Computed values

α-sodium cobalt oxide (112̄0) surface, 7.3-Å-thick slab | PW91 (remark: doubtful: it includes the strain energy of another functional's geometry) | surface formation energy 1.61 J m-2